Calculated properties

Within r2SCAN+rVV10, LaAlSiS5 (P21/c) is found to have a ρ of 3.47 g cm⁻³, an E_compound − E_competing phases of 31 meV atom⁻¹ and a cohesive energy per atom of 5.00 eV per atom.
Within DFT (r2SCAN), Hf6Ti20FeC27 (Fm-3m) is found to have a ρ of 6.98 g cm⁻³, an E_compound − E_competing phases of 69 meV atom⁻¹, a cohesive energy per atom of 7.23 eV per atom and a Fermi-level density of states of 0.13 per eV per atom.
NiCoMoS4 (I-4) was studied in r2SCAN+rVV10, where its ρ equals 5.16 g cm⁻³, its E_compound − E_competing phases equals 42 meV atom⁻¹, its cohesive energy per atom equals 4.71 eV per atom and its Fermi-level density of states equals 0.25 per eV per atom.
B1 C1 Ce1 Cs1 O6 (No. 9) was studied in r2SCAN+rVV10, where its ρ equals 4.52 g cm⁻³.
Within DFT (r2SCAN), L10 platinum manganese is found to have a ρ of 14.13 g cm⁻³, an E_compound − E_competing phases of -146 meV atom⁻¹, a cohesive energy per atom of 5.21 eV per atom and a Fermi-level density of states of 0.09 per eV per atom.
Ag5PO4 (P31m) was studied in r2SCAN+rVV10, where its ρ equals 7.44 g cm⁻³, its E_compound − E_competing phases equals 67 meV atom⁻¹, its cohesive energy per atom equals 4.01 eV per atom and its Fermi-level density of states equals 0.10 per eV per atom.
B2 Be3 C1 (No. 62) was studied in DFT (r2SCAN), where its ρ equals 2.23 g cm⁻³, its E_compound − E_competing phases equals 94 meV atom⁻¹ and its cohesive energy per atom equals 5.34 eV per atom.
Within DFT (r2SCAN), B17 Ba2 C1 Na1 (No. 8) is found to have a ρ of 3.67 g cm⁻³ and a cohesive energy per atom of 5.99 eV per atom.
Within DFT (r2SCAN), Ti2CO (R-3m) is found to have a ρ of 5.14 g cm⁻³, an E_compound − E_competing phases of -9 meV atom⁻¹, a cohesive energy per atom of 6.91 eV per atom and a Fermi-level density of states of 0.41 per eV per atom.
Within r2SCAN+rVV10, P4 S24 Zr11 (No. 12) is found to have a ρ of 3.61 g cm⁻³, an E_compound − E_competing phases of 36 meV atom⁻¹ and a cohesive energy per atom of 5.45 eV per atom.
BiNbSbSe6 (P1) was studied in r2SCAN+rVV10, where its ρ equals 6.38 g cm⁻³, its E_compound − E_competing phases equals 49 meV atom⁻¹, its cohesive energy per atom equals 3.66 eV per atom and its Fermi-level density of states equals 0.18 per eV per atom.
Within DFT (r2SCAN), yttrium indium nitride (YIn4N5) (No. 160) is found to have a ρ of 6.60 g cm⁻³, an E_compound − E_competing phases of 53 meV atom⁻¹ and a cohesive energy per atom of 4.18 eV per atom.
niobium vanadium oxide (Nb2VO7) (No. 5) was studied in r2SCAN+U+rVV10, where its ρ equals 4.40 g cm⁻³ and its E_compound − E_competing phases equals 28 meV atom⁻¹.
Ca2MgO3 (Cmcm) (no spin) was studied in DFT (r2SCAN), where its ρ equals 3.38 g cm⁻³ and its cohesive energy per atom equals 5.42 eV per atom.
Ba1 Cl1 F5 (No. 140) was studied in DFT (r2SCAN), where its ρ equals 3.96 g cm⁻³, its E_compound − E_competing phases equals 63 meV atom⁻¹ and its cohesive energy per atom equals 3.24 eV per atom.
Within r2SCAN+rVV10, cadmium tin arsenide (CdSn3As2) (No. 156) is found to have a ρ of 5.60 g cm⁻³, an E_compound − E_competing phases of 85 meV atom⁻¹, a cohesive energy per atom of 3.01 eV per atom and a Fermi-level density of states of 0.18 per eV per atom.